Calculated properties

Formula & Space group & System & Functional & Remark & Result \\
\hline
titanium monosilicide & Pnma & Li interstitial migration, axes b < c < a & r2SCAN & - & net Bader charge of the Li atom in the transition state 0.77 e; transition-state lithium magnetic moment 0 μ_B; transition-state relaxation volume 12.9 Å^3; minimum Li-Ti distance at the transition state 2.03 Å; minimum Li-Si distance at the transition state 2.16 Å \\
amorphous HfO$_2$ with one added Li atom & - & charge +1, mean over cells & r2SCAN & a learned potential made the glass & q$_{Bader}$(Li) at the starting point of migration 0.89 e; total magnetisation at the starting point of the migration path 0.0 μ_B; minimum Li–neighbour separation at the beginning of the migration path 1.89 Å; lattice strain energy of the amorphous network before the migration jump 0.68 eV \\